1. dissociation of adsorbed cyclo[C(CC)CCHCHCH] into cyclo[C(CC)CCCHCH]* and H* on Al/Ru-terminated RuAl(110): rev-vdW-DF2 (remark: this method missed its lab check) activation energy from the adsorbed reactant 0.95 eV
2. (110) surface of molybdenum, initially bare, with 4.8 fluorine atoms added per square nanometer, recoil ejection of MoF from the surface, outward kick normal to the surface on all of MoF including shared ligands, 10 Mo-Mo, 1 Mo-F, 2 F-Mo bonds to the surface, Mo 1.37 Å below the highest atom, A = 0.84 nm², T = 0 K: r²SCAN (remark: this method missed its lab check on differences between elements' cohesive energies) E_removal (neutral MoF to infinite separation, unrelaxed) 8.54 eV
3. α-cristobalite SiO2(101) with 4.9 Q3 silanols (single Si-OH) per nm², reaction O-Co(C5H5)* + H2 → O-CoH* + CpH (co-reactant's ligand exchange; following O-H* + CoCp2 → O-Co(C5H5)* + CpH; the grafted Co is bonded to one O and one OH of the surface), lateral cell area of 1.63 nm²: ωB97M-V//r2SCAN+rVV10 (remark: r2SCAN+rVV10 missed its lab check on barriers; a spin crossing wasn't calculated; its electronic state is in doubt; the reference surface isn't in its lowest form) saddle-point energy relative to the separated reactants 0.85 eV
4. gallium(III) nitride, N self-interstitial paired with an Al-for-Ga substitution, charge +2, C1 symmetry, local vibrational mode: the 4th highest of 8, in a phonon gap: r²SCAN squared amplitude of the normalized mass-weighted eigenvector on a N atom close to the defect 0.29, proportion of the vibrational mode's kinetic energy localised on the aluminum of the defect 0.19, proportion of the vibrational mode's kinetic energy localised on the nitrogen of the defect 0.09, fraction of the mode's kinetic energy on one N atom 1.18 Å from the defect N atom 0.07, fraction of the mode's kinetic energy on one N atom 1.86 Å from the defect Al atom 0.06, fraction of the mode's kinetic energy on one N atom 1.85 Å from the defect Al atom 0.05
5. Si_2Ge≡Ge• dangling bond with added F, near the SiO2/relaxed Si0.75Ge0.25(001) interface, depth in Si0.75Ge0.25 = 0.9 Å, relative to interface 1: HSE (remark: one site in one model; the site was built around H, so may be tight; a lower structure may be missing; not checked against measurements) E_b,F (positive if bound) w.r.t. interstitial F 7.1 Å into Si0.75Ge0.25 at E_F = E_V(Si0.75Ge0.25) 1.73 eV, binding energy (positive if bound) relative to interstitial F 7.1 Å into the Si0.75Ge0.25, Fermi level at mid-gap of Si0.75Ge0.25 2.22 eV, dissociation energy to interstitial F 7.1 Å inside the Si0.75Ge0.25, Fermi level at the bottom of the Si0.75Ge0.25 conduction band 1.48 eV
6. pristine tungsten (110) substrate, surface W atom (bonded to H and 10 W; level with the adsorbate-free surface's top heavy atom) beside intact adsorbed (benzene)(1,3-cyclohexadiene)ruthenium, surface coverage 0.88 nm⁻²: r2SCAN ΔSCF on r2SCAN+rVV10 geometries (remark: its lab check passed, but had no case like this; partly dissociated, with a bond stretched by over 18%) W 4f7/2 core-level binding energy relative to E_F (calibrated against one experimental peak) 31.21 eV, W 4f7/2 BE shift from the substrate signal -0.18 eV, ΔBE_initial(W 4f7/2) vs. substrate peak -0.03 eV, final-state (screening) contribution to the W 4f7/2 binding energy shift from the substrate line -0.15 eV
7. wz-ZnO:Li,Al with 25% Li and 25% Al as percentages of all cation sites, unstressed, one Zn24Li12Al12O48 SQS, +P to −P along the lowest unconstrained path located, 48 f.u. switched: GGA-PBEsol (remark: not checked against measurements) transition-state energy for polarization switching, relative to the initial polar state 33.5 meV per formula unit
8. aminated monoclinic HfO2(001), with 3.8 bridging NH2 and 3.8 bridging OH per nm², N atom (bonded to 2 C and Hf, and to Hf of the surface) of intact adsorbed Hf(NMe2)4, coverage 0.95 per nm²: r2SCAN ΔSCF on r2SCAN+rVV10 geometries (remark: its lab check passed, but had no case like this; the surface is metastable, as it has a lower form; at best metastable, as a reacted form is lower) N 1s binding energy (referenced to the vacuum level of the adsorbate-free surface, calibrated to one measured line) 401.82 eV
9. reaction CH3CH2I* → C2H5* + I* on Ir(111) precovered with 1.9 hfac per nm², 1.61 nm² cell, hfac: hexafluoroacetylacetonate: harmonic transition-state theory on RPBE//rev-vdW-DF2 (remark: any barrier to entering the layer is left out; further bonds break past the saddle) log10 of the probability of reaction per impinging gas molecule at 300 °C, provided the layer does not block it -9.9
10. a free-standing (010) film of 6 cation layers cut from non-polar orthorhombic (Pbcn) Hf0.5Zr0.5O2, indexed on a 4.9 × 5.7 × 5.2 Å cell, Hf and Zr in alternate planes, with 2 H2O taken up on each face per 26 Å² cell: HSE06 on r2SCAN+rVV10 geometries (remark: not checked against measurements; the bare film is only metastable; it may have no barrier to the lower form; sensitive to the arrangement of H; only metastable) ionisation energy minus that of the adsorbate-free film (taken from the bulk valence band edge, mean of both sides) -1.27 eV
11. reaction Ru(chd)(CO)3* → Ru(cyclo[CH2CHCHCHCHCH])(CO)3* + H* on Ru/Si-terminated CsCl-type RuSi(110), chd: 1,3-cyclohexadiene: RPBE//rev-vdW-DF2 (remark: the barrier may be too low, as DFT didn't follow the whole path; the barrier may be far too high, as the path may not begin at the reactant's lowest pose; the reactant is unbound in this method, so this means little) activation energy from the adsorbed reactant 1.27 eV
12. InGaAs2, recoiling As atom, zinc blende, CuAu-type order, NN shell 2 Ga + 2 In, N = 144 atoms, 0 K, recoil direction d = [-1, 0.89, 0.53] at 12° to the nearest bond, impact parameter 0.5 Å w.r.t. the Ga atom 2.4 Å ahead, one trajectory, E_recoil = 10.9 eV: PBEsol on r2SCAN geometries (remark: not checked against measurements) total formation energy of the relaxed residual defects 3.92 eV
13. polar orthorhombic HfO2 (space group 29) with cation-site Sc at 6.25% and compensating O vacancies on 1.56% of the O sublattice, film orientation (001), biaxial strain -2%, one Hf30Sc2O63 SQS, switching path: uniform, via tetragonal: r2SCAN+rVV10 (remark: this method missed its lab check; real films switch at far lower fields) intrinsic switching field from the maximum slope of the energy path, forward 16.2 MV/cm, E_c,int from the path's maximum slope, backward direction 15.5 MV/cm
14. the gas-phase protolysis AlH(CH3)(OH) + H2O → AlH(OH)2 + CH4: PW6B95-D3(BJ)//ωB97X-D3(BJ) ΔH_r(T = 298 K) -141.1 kJ mol⁻¹
15. cubic nickel disilicide in Fm-3m, vacancy-assisted Cr migration, on the Ni sublattice, in a pair with one Ni vacancy: RPBE on r2SCAN geometries (remark: the same calculation in r2SCAN missed its lab check) extrinsic diffusion activation energy (fixed vacancy concentration) 2.93 eV
16. dissociation of adsorbed SiHCl3 into adsorbed SiCl3 and H on the Si/Ti-terminated Ti5Si3(0001) surface: rev-vdW-DF2 (remark: this method missed its lab check; the program warned about an electronic state; it probably has a faster way to split) activation energy from the adsorbed reactant 0.30 eV, E_a,app (from the gas-phase reactant) -2.32 eV
17. rutile stannic oxide in P4_2/mnm, Rh-for-Sn substitution, μ_tot(q = +1) = 2 μB, μ_tot(q = 0) = 1 μB: r²SCAN offset ΔQ of the potential energy curve minima for charge states +1 and 0 1.14 amu^½ Å, largest shift in atomic position between the relaxed +1 and 0 charge states 0.04 Å
18. In in place of one Ti atom 4.6 Å below the Si/Ti-terminated C54-TiSi2(131) surface, axes a < b < c: rev-vdW-DF2 height h of In above the top atoms of the bare surface -4.49 Å, deviation of the indium atom from the regular lattice position 0.11 Å, shortest In–Si distance 2.72 Å, shortest In–Ti distance 3.19 Å, In Bader charge 0.25 e, maximum displacement of the host atoms 0.35 Å
19. SiO2-capped Si0.5Ge0.5(001) pseudomorphically strained to silicon, O atom (bonded to 2 Si at 1.64 to 1.65 Å with an angle of 134°; 2.5 Å from the defect's centre; 2.1 Å into the amorphous SiO2 from the interface) at an O vacancy (charge 0; 0.7 Å into the amorphous SiO2 from the interface) in a stack: PBEsol ΔSCF on HSE06 geometries (remark: atoms' shifts narrowly missed their lab check; one small model of the interface; the alloy is an ordered stand-in) O 1s BE shift vs. the same atom without the defect -0.42 eV, O 1s chemical shift due to initial-state effects, relative to the same atom in the defect-free system -0.01 eV, ΔE_B^final(O 1s), screening term only, vs. the same atom without the defect -0.41 eV
20. bare, unpassivated NiSi(010) (space group No. 62, Pnma setting, b shortest), N atom (bonded to 2 C and Si, and to Si of the surface) of intact adsorbed SiH3(NMe2), surface coverage 0.89 nm⁻²: r2SCAN ΔSCF on r2SCAN+rVV10 geometries (remark: its lab check passed, but had no case like this; the thin slab distorts; the surface is metastable, as it has a lower form) N 1s core-level binding energy relative to E_F (calibrated against one experimental peak) 400.09 eV
21. P on the Si site near the interface of HfSiO4 on Si(001), 3.2 Å beneath the top (001) surface of Si in contact with HfSiO4, interface 1: HISS (remark: one site in one model; one charge is only metastable; the same calculation in HSE06 missed its lab check) energy of the +1/0 charge transition level above the valence-band maximum of silicon 1.42 eV
22. Ga-Zn-O in the amorphous phase (Ga:Zn at. ratio 2:1), O atom (bonded to 2 Ga and 1 Zn; to 2 Ga without the defect; 3.38 Å from the defect) at an O vacancy (charge +2; the missing O was bonded to 2 Ga and 1 Zn; nearest metals Ga at 2.0 Å, Ga at 2.4 Å, Zn at 2.9 Å, Ga at 3.0 Å and Zn at 3.7 Å): r²SCAN (remark: such values missed their lab check; a learned potential made the glass; includes a lasting rearrangement of the glass) ¹⁷O NMR quadrupolar coupling parameter C_Q 4.07 MHz, electric field gradient asymmetry parameter 0.11
23. diamond cubic Si in Fd-3m, S on Si's site next to Sn on Si's site, in its lowest form at each charge: HSE minimum principal component of the elastic dipole tensor, charge state +1, Fermi level at the valence band maximum (positive for expansion) 5.0 eV, intermediate principal component of the defect elastic dipole in charge state +1, Fermi energy at the valence-band maximum, positive for a defect that expands the host 7.4 eV, maximum eigenvalue of the elastic dipole tensor P_ij for q = +1 and E_F = E_VBM (positive = expansive) 7.4 eV
24. transfer of one hydrogen atom from CH3CN* to the surface, leaving CH2CN*, on Al/Co-terminated CoAl(110) at an initial coverage of 14.3 Al* per nm², lateral cell area: 0.91 nm²: r2SCAN+rVV10//rev-vdW-DF2 (remark: not checked against measurements; the slab's lower magnetic state isn't used) reaction energy E_rxn, non-interacting separate adsorbates -0.31 eV
25. gas-phase ligand exchange SiF2(CH3)(N(CH3)2) + HF → SiF3N(CH3)2 + CH4: ωB97X-D3(BJ) molar activation entropy from infinitely separated reactants along the singlet reaction path at 1 bar and 298 K -161.2 J/(mol K), ZPE(TS) − ΣZPE(isolated reactants) for the singlet path 1.7 kJ mol⁻¹
26. ZrSiO4 in I41/amd, interstitial Li, in the lowest form on its migration path: GGA-PBEsol (remark: not checked against measurements) minimum principal component of the elastic dipole tensor, charge state +1, Fermi level at the valence band maximum (positive for expansion) 2.0 eV, intermediate principal component of the defect elastic dipole in charge state +1, Fermi energy at the valence-band maximum, positive for a defect that expands the host 5.6 eV, maximum eigenvalue of the elastic dipole tensor P_ij for q = +1 and E_F = E_VBM (positive = expansive) 6.9 eV
27. (0001)-oriented α-Al2O3 with its surface hydroxylated to 15.3 bridging OH per nm², Ta atom (in Cl3Ta; bonded to 3 Cl, and to 3 O of the surface) of the adsorbed product of the step O-H* + O-TaCl4* → (O)2TaCl3* + HCl (earlier: TaCl5 binds at O-H and loses Cl as HCl), surface coverage 0.73 nm⁻²: r2SCAN ΔSCF on r2SCAN+rVV10 geometries (remark: its lab check passed, but had no case like this; its calibration, in a metal, may not carry over; the product may have lower forms; less sure for a transition metal in a compound) Ta 4f7/2 binding energy (referenced to the vacuum level of the adsorbate-free surface, calibrated to one measured line) 30.62 eV
28. I adsorbed on clean Rh(111), coverage 1.3 nm⁻², reaction I(g) → I(surface), A = 0.75 nm² per surface cell: rev-vdW-DF2//r2SCAN+rVV10 (remark: r2SCAN+rVV10 missed its lab check; its electronic state is in doubt; r2SCAN+rVV10's magnetism here may be an artefact) average reaction energy from zero to this coverage -3.38 eV
29. baddeleyite (zirconium oxide), O self-interstitial paired with a Nb-for-Zr substitution, charge 0, spin 1/2, about C1 symmetry, nucleus: O with 2 O at 2.03 to 2.31 Å and 3 Zr at 2.12 to 2.36 Å, part of the defect and with the most spin: HSE (remark: this charge is never the stable one) ¹⁷O Fermi contact term -59.1 MHz, ¹⁷O anisotropic HFCC A_aniso (A∥ = A_iso + 2A_aniso) -94.9 MHz, ¹⁷O quadrupolar coupling constant C_Q -8.34 MHz, asymmetry parameter η 0.25, spin-up minus spin-down electron count in the atom's Voronoi cell 0.586 electrons, l = 0 projected spin population in the atom's PAW sphere 0.011 electrons
30. In-Zn-O in the amorphous phase (In:Zn at. ratio 1:5), In atom (bonded to 5 O; 3.58 Å from the defect) at interstitial H (charge +1; as a hydroxyl; nearest metals Zn at 2.2 Å, Zn at 2.3 Å, Zn at 2.4 Å, Zn at 2.5 Å and Zn at 2.6 Å): r²SCAN (remark: not checked against measurements; a learned potential made the glass; without the cell's charged background, about 0.2 eV higher per unit of positive charge; with the core hole its sign may differ) In 1s binding energy shift without final-state effects, relative to the In average in the defect-free film 0.07 eV, defect-induced initial-state shift in the In 1s binding energy of the same atom -0.08 eV
31. cubic cobalt monosilicide in P2_13, added Si atom, in a Co site, the original Co pushed off it: r2SCAN + dilute-defect thermodynamics (remark: not checked against measurements; may not be converged with the cell's size) E_f,eff (low T, stoichiometric composition) 6.52 eV
32. hydroxyl-covered wurtzite-type ZnO(0001) bearing 5.6 bridge-bonded OH groups per square nanometer, C atom (bonded to 3 H and C; one of 2 alike) of intact adsorbed iPrOH, surface coverage 0.92 nm⁻²: r2SCAN+rVV10 (remark: the slab has an unscreened polarization field; at best metastable, as a reacted form is lower; a bond of the surface opens) bond length d(C-H) 1.09 Å, d(C–C) 1.52 Å, height above the topmost non-hydrogen atom of the adsorbate-free surface 3.0 Å